{"compound": "tetragonal ScPO4(100) deposited on TiO2(110) [P42/mnm]", "method": "r²SCAN+rVV10", "work of separation [J/m^2]": 0.441, "shortest interatomic distance across the interface [Å]": 2.10, "dipole-induced potential shift at the interface [eV]": -0.429}
{"compound": "cubic Cu(111) deposited on cubic HoTl(111)", "method": "r²SCAN+rVV10", "work of separation [J/m^2]": 2.32, "shortest interatomic distance across the interface [Å]": 2.61, "Φ(Cu) − Φ(HoTl) [eV]": 0.732}